formula	space group	case	theory	remark	result
Sr<sub>4</sub>AgCu<sub>3</sub>	#25	-	BEEF-vdW	-	formation energy from the elements -0.18 eV/atom
orthorhombic perovskite barium titanate	-	under +1.5% shear between [010] and [100]	mTASK	doubtful	m<sub>h</sub>* (harmonic average over directions) 1.446 m₀